Calculated properties

Calculations on an atomically thin sheet of FeOCl-type titanium nitride bromide (1 layer thick) with PBE+D3(BJ) yield a calculated minimum vertical band gap of 0.622 eV.

With DFT-PBEsol, we obtain for a S-on-N substitution (site 4 of 4) in W3Mo5N8 (P-6m2, no. 187) (doped with 4.17% sulfur) a density of states within about 0.4 eV of the Fermi energy of 0.419 states/eV per atom.

Calculations on Si6GeC3Sn2 (P1, no. 1) with PET-OMat-S (machine-learned potential) (remark: doubtful: the cell and its end members may not have kept one structure) yield a formation energy referenced to the Cm phases of Si3Ge2Sn and Si3C2Sn of 69.59 meV per atom.

Calculations on Cd2MgZn7Te10 (Pm, no. 6) with DFT-PBEsol yield a volume per atom of 30 A^3/atom.

Calculations on a Sc-on-Zr substitution (site 1 of 2) in ZrSiC2 (P3m1, no. 156) (1 of 8 replaced) with MACE-MPA-0 (machine-learned potential) yield a substitution energy E_sub of 0.3 eV.

With DFT-HSE06, we obtain for HfSnSe4 (Cm, no. 8) a calculated band gap E_g of 1.1 eV.

Calculations on the (11-20) surface of AlVC2 (P63mc, no. 186) (film 8.2 angstroms in thickness) with revPBE yield a VBM depth below vacuum of 4.2 eV.

Calculations on the (11-20) surface of MgHgZnS3 (P3m1, no. 156) (film 6.0 angstroms in thickness) with DFT-PBEsol yield an average nearest-neighbour interatomic distance of 2.353 Å, a distance between the top and bottom atomic planes of the slab of 4.574 Å and a minimum interatomic distance of 2.243 Å.

Calculations on the (001) surface of HfTa2C3 (Immm, no. 71) (film 9.6 angstroms in thickness) with DFT-PBE yield an E_surf of 3.6 J/m^2.

Calculations on a neutral In vacancy defect (site 2 of 3) in In3AlO6 (R3, no. 146) (periodic cell with 40 atoms) with DFT-PBEsol yield a net spin magnetisation per cell of 3 μB and a largest local magnetic moment (spin contribution) of 0.488 μB.

With r2SCAN+D3(BJ), we obtain for MoTeSe (C2/m, no. 12) a directionally averaged hole effective mass (harmonic mean) of 1.175 m_e.

With DFT-r2SCAN, we obtain for neutral Cu on the Ge site in copper germanium selenide (Cu2GeSe3) (Cc, no. 9) (periodic cell with 36 atoms) an average outward movement of the atoms coordinating the defect site of -0.047 Å and a largest atomic shift in the host crystal of 0.104 Å.

With DFT-r2SCAN, we obtain for the (110) surface of CsCl-type TiRu (film 10.9 angstroms in thickness) a workfunction of 4.6 eV.

Calculations on a (001) film of Co (about 10 Å thick) with rVV10 yield a calculated band gap E_g of 0.0 eV.

Calculations on the (11-20) surface of SrMg2N2 (P-3m1) (5.5 Å film) with DFT-PBE yield an E_surf of 1.4 J/m^2.

Calculations on the (100) surface of BiCuSeO (P4/nmm, no. 129) (film 3.9 angstroms in thickness) with vdW-DF-cx yield a calculated band gap E_g of 0.5 eV. Measurements on bulk BiCuSeO (ZrCuSiAs type, P4/nmm) find a band gap of 0.8 eV.